First-principles data

According to PBEsol, PtZn2 (I4/mmm) (using the PtAu2 cell parameters) has a c-axis resistivity–mean free path product of 7.312 10⁻¹⁶ Ω m².
According to HSE06, TaW3C2N2 (P3m1) has an electronic DOS in a window of about ±0.2 eV centered on the Fermi energy of 0.263 states/eV per atom.
In the lab, Mg3BN3 (tetragonal, high-pressure phase) shows a density of 2.75 g/cm³. According to r²SCAN, Mg3BN3 (P4/mmm) (-2% (001) biaxial strain) has a unit-cell parameter a of 3.015 Å, a unit-cell parameter c of 7.906 Å, a mass per unit volume of 2.905 g/cm^3, an average nearest-neighbor distance of 1.748 Å, a smallest first-neighbour distance of boron of 1.338 Å and a maximum distance from B to its first-shell neighbors of 1.338 Å.
At the optPBE-vdW level, GaAl2BP4 (P3m1) shows a theoretical E_gap of 0.78 eV.
According to PET-OMAD-S (machine-learned potential), K2CdSiSe4 (I-42m) (using the Ag2CdSiSe4 cell parameters) (remark: without LO-TO splitting) has an ω_max(Γ) of 481 cm-1.
According to MACE-MPA-0+D3(BJ) (machine-learned potential), CaAl2Te2Se2 (Pnc2) has a bulk modulus K of 31 GPa.
At the MACE-MPA-0 (machine-learned potential) level, CsHgBiBr3Cl3 (P1) shows a G_Hill of 2.68 GPa, an E_VRH of 6.76 GPa, a ν_VRH of 0.263, a longitudinal wave speed cL in a polycrystal of 1.467 km/s, a vt (polycrystal) of 0.832 km/s and a Debye temperature (elastic) of 78.98 K.
At the PBEsol level, MnPt5 (Cmmm) shows a frequency of the lowest Γ-point optical mode (negative values denote imaginary frequencies) of 98.61 cm-1.
According to r²SCAN, MgCdZnTe2Se (C2) has an ε(0) of 9.4.
At the PBEsol level, CaH4S2Br2 (C2/m) shows a theoretical E_gap of 3.32 eV.
At the r²SCAN level, HfGe (Cmcm) shows a ΔEf of -0.67 eV/atom.
According to BEEF-vdW, Nb4CN (P-3m1) has a theoretical E_gap of 0.00 eV.
At the PET-OMAD-S (machine-learned potential) level, LaAl2Si2 (P-3m1) shows a frequency of the lowest Γ-point optical mode (negative values denote imaginary frequencies) of 123.1 cm-1.
At the r2SCAN+rVV10 level, LiAuMoSe4 (I-4) shows a ΔEf of -0.40 eV/atom.
According to AM05, Cu3Te2 (P4mm) has a volume of 18.9 Å3/atom.
At the SevenNet-0 (machine-learned potential) level, CaGaAlSe2S2 (P21) (-0.8% (010) biaxial strain) shows a ΔE vs. the undeformed cell of 0.956 meV atom⁻¹ and a mean in-plane stress σ∥ (positive = tensile) of -0.766 GPa.
At the mBJ level, AgHg2BSe4 (I-4) shows an electron effective mass of 0.10 m_e.
At the HSE06 level, Ba3La3YO9 (R3) shows a theoretical E_gap of 4.33 eV.
At the PBEsol+D3(BJ) level, CaSn2Sb (P4/mmm) (remark: doubtful: it includes the strain energy of another functional's geometry) shows a ΔEf of -0.53 eV/atom.
At the PET-OMAD-S (machine-learned potential) level, Sn3GeSi2 (Imm2) shows a ΔEf of 0.11 eV/atom.
At the r2SCAN+rVV10 level, GeSc2STe3 (R3m) shows a theoretical E_gap of 0.00 eV.
At the optPBE-vdW level, Pb2Mn2S3Te (Pm) shows a volume of 27.5 Å3/atom.
At the WC level, LaAu2ZnCd (F222) shows an electronic DOS in a window of about ±0.4 eV centered on the Fermi energy of 0.519 states/eV per atom.
At the PBEsol level, Ga2At3 (I41/amd) (+1.5% (110) biaxial strain) shows a volume of 35.3 Å3/atom.